DFT results

## TaW2MoSe8 (space group Pmm2), -2% equibiaxial strain in (010)
PBE+D3(BJ) results
a: 3.252 Å
cell length b: 12.75 Å
c-axis length: 5.637 Å
density: 9.065 g/cm^3
nearest-neighbor distance averaged over all atoms: 2.531 Å
shortest Mo–neighbor distance in the first coordination shell: 2.524 Å

## β-quartz silica, uniaxially strained by +1% along [0001]
DFT-PBE results
a: 5.086 Å
c-axis length: 5.644 Å
density: 2.367 g/cm^3
nearest-neighbor distance averaged over all atoms: 1.624 Å
shortest O–neighbor distance in the first coordination shell: 1.624 Å
longest O bond length in the first coordination shell: 1.624 Å
measured: unstrained SiO2 (high quartz (hexagonal), P6222): a = 5.01, c = 5.47 Å (high-temperature form); unstrained SiO2 (high quartz (hexagonal, called α in source), P6222): density 2.533 g/cm³ (high-temperature form)

## InAlO3 (space group Cm), +0.8% equibiaxial strain in (010)
DFT-PBEsol results
a: 12.13 Å
cell length b: 3.124 Å
c-axis length: 5.963 Å
density: 5.609 g/cm^3
nearest-neighbor distance averaged over all atoms: 1.905 Å
shortest Al–neighbor distance in the first coordination shell: 1.786 Å

## YScInN3 (space group Imm2), -0.8% biaxial strain in the (001) plane
DFT-PBEsol results
a: 3.278 Å
cell length b: 4.648 Å
c-axis length: 9.855 Å
density: 6.429 g/cm^3
nearest-neighbor distance averaged over all atoms: 2.275 Å
shortest Y–neighbor distance in the first coordination shell: 2.328 Å